Calculated properties

Formula, Symmetry, Case, Method, Result
Ti-Zn-Al compound Ti5Zn2Al, I4/mmm, -, r²SCAN, d ln μ/d ln V of the magnetic moment μ 1.56; K 113 GPa
La5Ni2Al3, Cmcm, -, r²SCAN, ρλ along the worst axis 35.4 ×10⁻¹⁶ Ω m²
Ca5Sn3Br, C2/m, 119Sn Mössbauer spectrum, r²SCAN, mean IS (vs. CaSnO3 or SnO2) 1.90 mm/s
Sr2PbSnO6, P21/c, -, r2SCAN + SOC, spin splitting ΔEVB 0.00 meV; spin-splitting parameter α of the valence band 0.00 eV Å; conduction band spin-splitting energy 0.00 meV; CB spin-splitting coefficient α 0.00 eV Å
Ba-Rh-Ir-Ga compound BaRhIrGa2, P4/nmm, -, r²SCAN, E_f -0.60 eV per atom
Zr-Mn-In compound Zr5Mn4In, P4/mmm, -, r²SCAN, NN Zr–Mn separation 2.93 angstrom; minimum In–In interatomic distance 3.10 angstrom
strontium gallium antimonide SrGa2Sb2, R-3m, -, r2SCAN+rVV10, Sr 4d PDOS at EF (states/eV/Sr atom) 0.011; Ga 4s PDOS at EF (states/eV/Ga atom) 0.013; Ga 4p PDOS at EF (states/eV/Ga atom) 0.001; Sb 5s PDOS at EF (states/eV/Sb atom) 0.002; Sb 5p PDOS at EF (states/eV/Sb atom) 0.014
calcium zinc silicide Ca3Zn9Si2, Immm, -, r²SCAN, unscreened Drude plasma energy 4.53 eV; smallest principal Drude plasma energy ħω_p 3.78 eV; first (lowest) plasmon energy 13.28 eV; Q_LSP (−ε′/ε″) at 633 nm 0.41; solar-weighted absorptance of an optically thick sample 33 %; daylight transmission at 10 nm thickness 20 %
barium cobalt germanide BaCo2Ge2, I4/mmm, -, r²SCAN, largest magnetic moment from the spin density integrated over an atomic sphere 1.30 μ_B
LiCeOTe, P4/nmm, -, HSE06, computed Eg^dir 3.02 eV
Ag2Nb2(P2O7)3, P63/m, -, r²SCAN, modulus of rigidity (G) 22.7 GPa; tensile modulus 54.4 GPa; Poisson ratio (ν) 0.20; theoretical density 3.36 g/cc; K 27.9 GPa; elastic anisotropy (universal index) 0.80
lanthanum cobalt ruthenium silicide La2Co3RuSi4, P-4m2, -, r²SCAN, absolute value of eQV_zz/h at the ruthenium nucleus 23.3 MHz; highest-frequency Ru NQR line 6.99 MHz
bismuth chromium oxide BiCrO4, Fddd, -, HSE06, max. abs. magnetic moment per Cr atom (within atomic spheres) 0.81 μ_B
C8H12N12, P21/c, -, r2SCAN+rVV10, pressure derivative of the band gap 10.0 meV/GPa; computed ∂Eg/∂(ln V) -0.14 eV; computed dE_g^dir/d ln V -0.23 eV; K 14.3 GPa
KHClF, Ima2, -, r²SCAN, NN H–F separation 1.00 angstrom; NN H–Cl separation 1.80 angstrom; NN K–F separation 2.90 angstrom
Sr-Ca-Mg compound Sr4CaMg3, Pmmm, -, r²SCAN, bulk elastic modulus 18 GPa
C15H11BrN2O, P-1, -, r2SCAN+rVV10, E_f -0.08 eV per atom
C24H24CuN6O8S2, P-1, -, r2SCAN+rVV10 shifted to the HSE06 gap, computed absorption onset energy minus bandgap 0.18 eV; direct optical absorption onset E_onset at 10 μm⁻¹ 2.59 eV; optical absorption coefficient for vertical transitions at a wavelength of 589 nm 0.00 per μm; photovoltaic efficiency limit of a 0.5 μm film from direct optical transitions 10.2 %
Fe-Rh-Pt compound FeRh6Pt, P4/mmm, -, r²SCAN, total magnetic moment per atom 0.00 μ_B/atom
niobium vanadium oxide NbVO4, P2/c, -, r2SCAN+U, elastic stiffness C44 78.9 GPa; elastic stiffness C55 112 GPa; elastic stiffness C66 66.9 GPa; elastic stiffness C15 -2.0 GPa; elastic stiffness C25 -13.9 GPa; elastic stiffness C35 -37.3 GPa
zirconium tin phosphide Zr2SnP, R3m, -, r²SCAN, volume-normalised absorption cross-section of a small spherical particle in water over 400–700 nm 14 μm²/μm³; volume-normalised absorption cross-section of a small spherical particle in water over 700–1350 nm 6.5 μm²/μm³
γ-Rh2Zn11, -, -, r²SCAN, Rh 4d PDOS at EF (states/eV/Rh atom) 0.45; Zn 3d PDOS at EF (states/eV/Zn atom) 0.007
cesium sodium neptunium oxide Cs4NaNp3O12, Immm, -, r2SCAN shifted to the HSE06 gap, direct optical absorption onset E_onset at 1 μm⁻¹ 4.16 eV; computed absorption onset energy minus bandgap 1.38 eV; direct optical absorption onset E_onset at 10 μm⁻¹ 4.52 eV; optical absorption coefficient for vertical transitions at a wavelength of 589 nm 0.00 per μm; photovoltaic efficiency limit of a 0.5 μm film from direct optical transitions 0.3 %
C8H11ClCoN3O5P, C2/m, -, r2SCAN+rVV10, electron effective mass 23.00 m_0
La2YGa2, C2/m, -, r²SCAN, La 5d PDOS at EF (states/eV/La atom) 0.76; La 4f PDOS at EF (states/eV/La atom) 0.066; Y 4d PDOS at EF (states/eV/Y atom) 0.58; Ga 4s PDOS at EF (states/eV/Ga atom) 0.023; Ga 4p PDOS at EF (states/eV/Ga atom) 0.38
Sc-Co-Pt compound Sc2CoPt, P4/mmm, -, r²SCAN, Im ε_inter at ħω = 3 eV 13; Im ε_inter at ħω = 5 eV 9.1
CsCr5Se8, C2/m, -, r²SCAN, NN Cr–Se separation 2.48 angstrom; NN Cs–Se separation 3.62 angstrom
MgNiSiO4, Pnma, -, r2SCAN+U, ratio of bulk modulus to shear modulus 1.81; vl 7.85 km s⁻¹; sound velocity vT (shear mode) 4.43 km s⁻¹; average speed of sound 4.93 km s⁻¹; Debye temperature θD 675 K; minimum lattice thermal conductivity κ_min 2.0 W/mK
Rb2KYCl6, P21/c, -, r2SCAN+rVV10, volume per atom 31.8 Å3/atom
Li-Pt-Bi compound LiPtBi2, P-3m1, -, r²SCAN, unscreened Drude plasma energy 5.27 eV; smallest principal Drude plasma energy ħω_p 3.93 eV; first (lowest) plasmon energy 14.24 eV; Q_LSP (−ε′/ε″) at 633 nm 0.36; solar-weighted absorptance of an optically thick sample 36 %; daylight transmission at 10 nm thickness 21 %
BaGe2F6, C2/c, -, HSE06, computed energy band gap 5.74 eV
Hf3ZrCN3, Pm-3m, -, r²SCAN, E_f -1.74 eV per atom